## ScPd14Ag [P4/mmm, tetragonal], v_Pd⁰ center (site 1 of 5), 32-atom cell, μi = μi(pure element)
PET-OMAD-S (machine-learned potential) results
E_f: 1.62 eV

## Si4C3Ge [Pmn21], neutral Ge vacancy, 32-atom cell, from the pure elements
r²SCAN+SOC results
remark: doubtful: it includes the strain energy of another functional's geometry
E_f: 0.45 eV

## Cr2RhN [P-6m2, hexagonal], Cr_Rh⁰ center, 36-atom cell, μi = μi(pure element)
r2SCAN results
E_f: 0.67 eV

## Mg2Cd3Se2Te3 [Imm2], neutral Te vacancy (next to 2 Cd and 2 Mg), 30-atom cell, from the pure elements
r²SCAN+D3(BJ) results
remark: doubtful: it includes the strain energy of another functional's geometry
E_f: 3.23 eV

## VRu3Si2 [P4/mmm, tetragonal], Va_Ru⁰ center (14-fold site), 24-atom cell, μi = μi(pure element)
PBEsol results
E_f: 2.27 eV

## Fe7Co [Pmmm, orthorhombic], v_Co⁰ center, Co-rich limit, 32-atom supercell
PBEsol results
E_f: 2.28 eV

## SrCaAg2As2 [P-3m1], neutral Ag-on-As antisite, 24-atom cell, from the pure elements
r²SCAN+D4 results
remark: doubtful
E_f: 2.57 eV

## Mg2YSi2 [P4/mmm, tetragonal], Si_Mg⁰ center (site 2 of 2), 30-atom cell, μi = μi(pure element)
r2SCAN results
E_f: 1.31 eV

## ZrIrIn5 [P4/mmm, tetragonal], Zr_In⁰ center (12-fold site), 28-atom cell, μi = μi(pure element)
vdW-DF2 results
remark: doubtful: it includes the strain energy of another functional's geometry
E_f: -0.78 eV

## InGaNAs [Pmm2, orthorhombic], Ga_i⁰ center, 32-atom cell, μi = μi(pure element)
r²SCAN+SOC results
remark: doubtful: it includes the strain energy of another functional's geometry
E_f: 1.15 eV

## Ca4Cu3Zn [Pmm2, orthorhombic], Cu_i⁰ center, 32-atom cell, μi = μi(pure element)
PET-OMAD-S (machine-learned potential) results
E_f: 0.76 eV

## PdAu3Cu3Sn5 [Cm, monoclinic], Au_Sn⁰ center (site 2 of 5), 36-atom cell, μi = μi(pure element)
HSE06 results
remark: doubtful: it includes the strain energy of another functional's geometry
E_f: 0.73 eV

## KNaTeBr6 [P312], neutral Ar interstitial, 27-atom cell, from the pure elements
r²SCAN+D3(BJ) results
E_f: 0.35 eV

## Cu4GaP10 [R3m], neutral Cu vacancy (4-fold site), 30-atom cell, from the pure elements
LDA results
remark: doubtful: it includes the strain energy of another functional's geometry
E_f: 2.10 eV

## Sr8AuAs5 [I-4], neutral Sr vacancy (site 1 of 2), 28-atom cell, from the pure elements
PBEsol results
remark: doubtful
E_f: 3.73 eV

## RhZn7 [Fm-3m], neutral Zn-on-Rh antisite, 32-atom cell, Zn-rich
r²SCAN+SOC results
E_f: 0.22 eV

## MgAl10O16 [R3m], neutral O vacancy (site 4 of 8), 27-atom cell, from the pure elements
r2SCAN results
E_f: 7.22 eV

## MgSc2Hf [P4/mmm, tetragonal], v_Sc⁰ center, 48-atom cell, μi = μi(pure element)
HSE06 results
remark: doubtful: it includes the strain energy of another functional's geometry
E_f: 1.98 eV

## MoIr2Co [Amm2], neutral Ir vacancy (site 2 of 3), 32-atom cell, from the pure elements
PBEsol results
E_f: 2.90 eV

## LaScAl4 [C2/m, monoclinic], v_Sc⁰ center, 36-atom cell, μi = μi(pure element)
LDA results
remark: doubtful: it includes the strain energy of another functional's geometry
E_f: 1.63 eV

## SrMg2Zn2 [I4/mmm], neutral Sr-on-Zn antisite, 25-atom cell, from the pure elements
PBEsol results
E_f: 1.83 eV

## PdNi3Ga3Al [R3], neutral Ni-on-Al antisite, 32-atom cell, from the pure elements
r2SCAN results
E_f: 2.09 eV

## Mg2ScZn [P4mm, tetragonal], Zn_Mg⁰ center (12-fold site), 32-atom cell, μi = μi(pure element)
r2SCAN results
E_f: -0.07 eV

## Sc2PAs [R-3m, rhombohedral], v_As⁰ center, 28-atom cell, μi = μi(pure element)
PBEsol results
E_f: 2.84 eV